Simulation summary

r2SCAN meta-GGA run on Pd4Pt (I4/m) finished: volume per atom = 15.0 Å³ per atom
r2SCAN meta-GGA run on Ag₆ClF₅ (#12) finished: silver 4d occupation number per atom = 9.9, band center ε_4d − E_VBM of occupied Ag states = -1.74 eV, chlorine 3p occupation number per atom = 5.5, band center ε_3p − E_VBM of occupied Cl states = -3.85 eV, fluorine 2p occupation number per atom = 5.7, band center ε_2p − E_VBM of occupied F states = -4.06 eV
r2SCAN meta-GGA run on ordered K₁.₅Na₀.₅HfO₃ (#12) finished: formation enthalpy = -2.78 eV per atom
r2SCAN meta-GGA run on U₂Ni₂₁B₆ (#225) finished: plasma energy = 2.40 eV, r.m.s. Fermi speed = 1.66 ×10⁵ m/s, ρ·λ = 17.0 ×10⁻¹⁶ Ω m², spin polarization of the current = -8 %
r2SCAN+U shifted to the HSE06 gap run on KCr(CO₃)(PO₄) (#4) finished: RI (long-wavelength limit) = 1.85, electronic part of the relative permittivity (ε_el) = 3.42, refractive index n (λ = 589 nm) = 2.01, optical anisotropy Δn in the long-wavelength limit = 0.250, birefringence at 589 nm = 0.327, optical absorption edge at 1 μm⁻¹ (direct transitions only) = 2.39 eV
r2SCAN meta-GGA run on Mg₈PtBi₂ (#12) finished: volume per atom = 24.4 Å³ per atom
r2SCAN meta-GGA run on Ca2Ga2Sn (Cmmm) finished: size of the Ga NMR quadrupolar coupling C_Q = 22.0 MHz, position of the highest-frequency peak in the gallium NQR spectrum = 12.3 MHz, zz component of the Sn electric-field-gradient tensor in its principal axis system = -26.1 ×10²¹ V/m², EFG asymmetry parameter η at the Sn site = 0.12
r2SCAN meta-GGA run on TaCoNiPt (#47) finished: size of the Co NMR quadrupolar coupling C_Q = 25.0 MHz, position of the highest-frequency peak in the cobalt NQR spectrum = 5.35 MHz, zz component of the Ni electric-field-gradient tensor in its principal axis system = -2.33 ×10²¹ V/m², EFG asymmetry parameter η at the Ni site = 0.90, size of the Ni NMR quadrupolar coupling C_Q = 9.12 MHz, position of the highest-frequency peak in the nickel NQR spectrum = 5.14 MHz
r2SCAN meta-GGA run on Sr₃Ga₂Ge₄ (#12) finished: germanium 4p occupation number per atom = 3.3, DOS-weighted average of E − E_F over occupied Ge 4p states = -2.56 eV
r2SCAN+rVV10 run on K₃Ce₃SnSe₈ (#166) finished: density of states at the Fermi energy including spin-orbit interaction = 0.80 per eV per atom
r2SCAN+U run on Pu(SO4)2 (R3) finished: size of the spin moment per plutonium atom with spin-orbit interaction included = 3.42 μ_B, net spin moment with SOC = 3.84 μB per formula unit
r2SCAN meta-GGA run on La₄Ge₂N (#64) finished: minimum La–N interatomic distance = 2.49 Å, minimum La–Ge interatomic distance = 3.06 Å
r2SCAN meta-GGA run on Pt₉CuAl₂ (#123) finished: interband contribution to ε_2 at 3 eV = 12, interband contribution to ε_2 at 5 eV = 5.6
r2SCAN meta-GGA run on monoclinic ErNbO₄ finished: electron density-of-states effective mass = 3.6 m_0, effective conduction band density of states (300 K) = 1.7e+20 per cm³, energy offset of the second conduction band from the first = 0.00 eV, m_h = 2.3 m_0, density-of-states mass m_d* for holes = 2.9 m_0, N_v at 300 K = 1.2e+20 per cm³
r2SCAN meta-GGA run on Rh₅Pt₄Ga₄ (#87) finished: unscreened Drude ħω_p = 3.02 eV, lowest principal unscreened plasma frequency = 2.82 eV, position of the lowest plasmon resonance = 19.58 eV, Q_LSP (−ε′/ε″) at 633 nm = 0.29, solar absorptivity of the opaque material = 35 %, daylight transmittance of a 10 nm film = 19 %
r2SCAN meta-GGA run on Y5PdIn2 (Pbam) finished: interband contribution to ε_2 at 3 eV = 9.4, interband contribution to ε_2 at 5 eV = 6.7
r2SCAN meta-GGA run on Ba₅(AsO₄)₂(SO₄)S (#6) finished: bulk modulus B_0 = 57 GPa
r2SCAN meta-GGA run on YAuGa₃ (#119) finished: spectral position of the reflectivity minimum = 610 nm, reflectivity at the dip = 53 %
r2SCAN+rVV10 run on C₅H₆O₄ (#2) finished: conduction-band effective mass at 19° from the a axis = 1.7 m_0, effective mass m_n* for electrons 18° away from [11̄1̄] = 7.9 m_0, effective mass m_n* for electrons 11° away from [111̄] = 13 m_0
HSE06 hybrid DFT run on RbAlSi3O8 (P-1) finished: computed minimum vertical gap between the valence and conduction bands = 6.88 eV, computed E_g^SOC = 6.80 eV
HSE06 hybrid DFT run on CsHSO4 (P21/c) finished: computed band-gap energy = 7.38 eV
r2SCAN meta-GGA run on YMgZn₄ (#216) finished: plasma energy = 5.10 eV, r.m.s. Fermi speed = 7.36 ×10⁵ m/s, ρ·λ = 14.5 ×10⁻¹⁶ Ω m²
r2SCAN meta-GGA run on Hf₈C₅N₃ (#166) finished: unscreened Drude ħω_p = 6.05 eV, lowest principal unscreened plasma frequency = 5.97 eV, position of the lowest plasmon resonance = 22.14 eV, solar absorptivity of the opaque material = 46 %, daylight transmittance of a 10 nm film = 63 %, width of the hyperbolic region = 0.00 eV
r2SCAN+rVV10 run on C₂₃H₁₄Br₂O (#2) finished: formation enthalpy = 0.00 eV per atom
r2SCAN meta-GGA run on Ni3RhAs8 (P2/m) finished: minimum Ni–As interatomic distance = 2.35 Å, minimum Rh–As interatomic distance = 2.43 Å
HSE06 hybrid DFT run on K₂(O₂)F₂ (#14) finished: largest magnitude of the magnetisation integrated over one O-centred atomic sphere = 0.56 μ_B
r2SCAN meta-GGA run on YCuAl₁₁ (#12) finished: shear modulus of elasticity = 30.5 GPa, elastic modulus = 82.2 GPa, lateral contraction ratio ν = 0.35, ρ = 3.42 g/cm3, bulk modulus under hydrostatic loading = 89.5 GPa, A_U = 0.48
r2SCAN meta-GGA run on CaMgPd4Sn2 (R-3m) finished: ρλ along the worst axis = 14.8 ×10⁻¹⁶ Ω m²
r2SCAN meta-GGA run on Zr₆CON₂ (#146) finished: zz component of the C electric-field-gradient tensor in its principal axis system = -0.06 ×10²¹ V/m², EFG asymmetry parameter η at the C site = 0.00, zz component of the O electric-field-gradient tensor in its principal axis system = -1.22 ×10²¹ V/m², EFG asymmetry parameter η at the O site = 0.00, size of the O NMR quadrupolar coupling C_Q = 0.754 MHz, position of the highest-frequency peak in the oxygen NQR spectrum = 0.226 MHz
r2SCAN meta-GGA run on La₃Rh₉P₂ (#164) finished: bulk modulus B_0 = 162 GPa
r2SCAN meta-GGA run on ScPt₂Sn₂ (#11) finished: shear modulus of elasticity = 27.7 GPa, elastic modulus = 76.2 GPa, lateral contraction ratio ν = 0.37, ρ = 10.8 g/cm3, bulk modulus under hydrostatic loading = 95.7 GPa, A_U = 2.0
r2SCAN meta-GGA run on langasite-type La₃Ga₅SnO₁₄ finished: lanthanum 5d occupation number per atom = 1.1, band center ε_5d − E_VBM of occupied La states = -2.10 eV, lanthanum 4f occupation number per atom = 0.2, band center ε_4f − E_VBM of occupied La states = -1.33 eV, gallium 4s occupation number per atom = 0.5, band center ε_4s − E_VBM of occupied Ga states = -4.98 eV